{"formula": "Ba2In5Al2Ga", "sg": "P-4m2", "xc": "DFT-r2SCAN", "density [g/cm³]": 5.895, "mean distance to the nearest neighbour [Å]": 2.981, "lattice constant a [Å]": 4.842, "lattice constant c [Å]": 11.69, "mean distance from Al to its 4 nearest neighbours [Å]": 2.776, "mean distance from Ga to its 4 nearest neighbours [Å]": 2.790}